First-principles data

Compound & Case & Theory & Remark & Stable charge with the Fermi level at the VBM of β-Ga2O3 [e] & Stable charge with the Fermi level at the CBM of β-Ga2O3 [e] \\
\hline
interstitial H near the interface of amorphous Al2O3 on β-Ga2O3(-201) & 4.0 Å into the β-Ga2O3 from interface 2, bonded to 1 O at charge +1, bonded to 2 Ga at charge -1 & TASK & one site in one model; shallow levels aren't counted & 1 & -1 \\